Calculated properties

[SevenNet-0+D3(BJ) (machine-learned potential)] Zr2O3Se in Pmm2: V/N = 17 Å^3/atom